Calculated properties

ZB InP, phosphorus self-interstitial (P_i), charge -1, C2 symmetry, local vibrational mode: the highest of 4 found about its light atoms, mainly a stretch of P-P | r²SCAN (remark: may depend on the cell's size and k-points) | harmonic vibrational wavenumber 486 cm^-1
perovskite (SrTiO3)_8 containing 2 Sr-site Bi and 2 Ti-site Sc, one SQS realization, cell and ions fully relaxed at 0 GPa, Cc, axes a_pc ≤ b_pc ≤ c_pc | DFT-LDA (remark: not checked against measurements; the cell is polar, so this may be a frozen ferroelectric's response; omits the quantum motion that keeps real SrTiO3 non-polar; includes local shifts around the defects) | formal-charge ionic polarization 29.0 μC cm⁻²
Ru(cyclo[CH2CHCHCHCHCH]) adsorbed on Ru(0001) precovered with 3.9 CO per nm², 1.02 nm² of surface per periodic cell | RPBE//rev-vdW-DF2 (remark: the same calculation in rev-vdW-DF2 missed its lab check on clean surfaces; it binds differently on the clean surface) | ΔΔE_ads vs. clean surface (positive = weaker binding) -0.08 eV
pristine platinum (111) substrate, surface Pt atom (bonded to 9 Pt, and to N of the adsorbate; 0.1 Å above the adsorbate-free surface's top heavy atom; one of 3 alike) beside adsorbed atomic N, at a coverage of 0.94/nm² | PBEsol ΔSCF on r²SCAN+rVV10 geometries | binding energy of the Pt 4f7/2 photoemission line (zero at the Fermi level, calibrated using one measured line) 71.44 eV | ΔE_B(Pt 4f7/2) relative to the substrate line 0.38 eV
Ti5Si3 (P63/mcm), Ir migration by the vacancy mechanism, on Ti's site, paired with a vacancy of Ti, rich limits set by the pure elements or spontaneous vacancies, ignoring other compounds | PBEsol on r²SCAN geometries (remark: the same calculation in r2SCAN missed its lab check; diffusion in real samples may be far faster) | Q with thermal equilibrium vacancies (Ti-rich limit) 5.68 eV | Q with thermal equilibrium vacancies (Si-rich limit) 4.34 eV
orthorhombic IrSi (iridium silicide) (Pnma, #62), vacancy-mediated lithium diffusion, Si-substitutional, in a pair with V_Si, axes chosen so that c > a > b | optB86b-vdW on r²SCAN geometries (remark: the same calculation in r2SCAN missed its lab check) | diffusion activation energy at constant vacancy concentration 0.61 eV
TaN (P-62m), Zr migration by the vacancy mechanism, on Ta's site, paired with a vacancy of Ta | RPBE on r²SCAN geometries (remark: not checked against measurements; activation energies built on it missed their lab check) | migration energy in the (001) plane 3.42 eV | upper bound on the migration barrier for three-dimensional diffusion 3.70 eV | E_saddle,max (solute hops) − E_min (solute–vacancy pair) 2.63 eV
inward diffusion of H at the ferromagnetic Ni(100) surface, 1.8 H atoms/nm², from its most stable site on the surface to that up to 2.15 Å deep | RPBE on rescaled rev-vdW-DF2 geometries (remark: the same calculation in rev-vdW-DF2 missed its lab check) | overall ΔE‡ (no ZPE correction) 0.98 eV